First-principles data

| crystal | space group | theory | result |
|---|---|---|---|
| PtCu9Au2 | P4/mmm | DFT-r2SCAN | bare plasma frequency ω$_{pl}$ 6.18 eV; root-mean-square Fermi velocity 9.40 ×10⁵ m/s; ρ$_{0λ}$ product 12.8 ×10⁻¹⁶ Ω m²; smallest principal plasma frequency 6.01 eV; maximum plasma energy ħω_p 6.26 eV; ρλ product along the best axis 12.4 ×10⁻¹⁶ Ω m² |
| OsSbS | P2$_1$/c | r2SCAN shifted to the HSE06 gap | n(0) 3.77; high-frequency dielectric constant 14.2; real part of the complex refractive index at 589 nm 4.66; Δn (long-wavelength limit) 0.138; optical anisotropy Δn (589 nm) 0.710; energy at which direct absorption first reaches 1 per micrometre 2.11 eV |
| AlAgGeO$_4$ | I-4 | DFT-r2SCAN | G-modulus 26.3 GPa; Young modulus 71.0 GPa; transverse contraction ratio 0.35; ρ 4.50 g/cm³; bulk modulus 78.3 GPa; universal anisotropy index A^U 0.37 |
| UAuFrTe$_3$ | Cmcm | r2SCAN+rVV10 | Au 5d PDOS per atom integrated over occupied states 9.7; VBM-referenced center of mass of the occupied Au 5d partial DOS -3.95 eV; U 6d PDOS per atom integrated over occupied states 2.5; U 5f PDOS per atom integrated over occupied states 3.0; VBM-referenced center of mass of the occupied U 5f partial DOS -0.45 eV; Te 5s PDOS per atom integrated over occupied states 1.7 |
| ZrCuKSe$_3$ | Cmcm | DFT-r2SCAN | dE_g/dP -10.2 meV/GPa; calculated volume deformation potential of the band gap a$_V$ 0.34 eV; calculated derivative of the smallest direct gap with respect to ln V 0.34 eV; bulk modulus 33.3 GPa |
| Cs$_2$LiCoC$_6$N$_6$ | Fm-3m | DFT-r2SCAN | average Cs Bader charge 0.92 e; average Li Bader charge 0.92 e; average Co Bader charge 1.00 e; average C Bader charge 0.83 e; average N Bader charge -1.46 e |
| YAcCu2Ge2 | P-3m1 | DFT-r2SCAN | Y 4d contribution to N(E$_F$) in states per eV per Y atom 0.26; Ac 6d contribution to N(E$_F$) in states per eV per Ac atom 0.65; Ac 5f contribution to N(E$_F$) in states per eV per Ac atom 0.030; Cu 3d contribution to N(E$_F$) in states per eV per Cu atom 0.068; Ge 4s contribution to N(E$_F$) in states per eV per Ge atom 0.003; Ge 4p contribution to N(E$_F$) in states per eV per Ge atom 0.13 |
| BaVO3(IO3) | P1 | r2SCAN shifted to the HSE06 gap | n(0) 2.03; high-frequency dielectric constant 4.11; real part of the complex refractive index at 589 nm 2.09; Δn (long-wavelength limit) 0.285; optical anisotropy Δn (589 nm) 0.330; Abbe coefficient 21 |
| GdLaO$_3$ | Pnma | r2SCAN shifted to the HSE06 gap | RI at 589 nm (along a) 2.04; real part of the refractive index for E ∥ b at 589 nm 2.00; refractive index along the c axis at 589 nm 2.06 |
| C$_{20}$H$_8$CoN$_6$S$_8$ | P-1 | r2SCAN+rVV10 | net magnetization 0.02 μ_B/atom |
| CrLa$_2$CaO$_6$ | P-1 | r2SCAN+U | atomic volume 13.2 Å³/atom |
| Bi(N3)3 | P-1 | r2SCAN+rVV10 | second-order elastic constant C$_{11}$ 50.4 GPa; second-order elastic constant C$_{12}$ 7.5 GPa; second-order elastic constant C$_{13}$ 13.6 GPa; second-order elastic constant C$_{22}$ 47.7 GPa; second-order elastic constant C$_{23}$ 15.4 GPa; second-order elastic constant C$_{33}$ 77.6 GPa |